First-principles data

harmonic transition-state theory on RPBE//rev-vdW-DF2 predicts that the reaction Cu(cyclo[CH2CH2CHCHCH2CHCHCH])(hfac)* → Cu(hfac)* + cyclo[CH2CH2CHCHCH2CHCHCH]* on Al/Cu-terminated θ-CuAl2(101) (hfac: hexafluoroacetylacetonate) has a log10 of the backward rate constant in s⁻¹ (300 °C, per site at unit coverages) of 6.1.
harmonic transition-state theory on RPBE//rev-vdW-DF2 predicts that the reaction Si3H8* → SiH3SiH2* + SiH3* on Si-terminated Mo3Si(110) precovered with 3.0 CO per nm² (1.35 nm² cell) (remark: an adsorbate has partly split) has a log10 of the backward rate constant in s⁻¹ (300 °C, per site at unit coverages) of 1.2.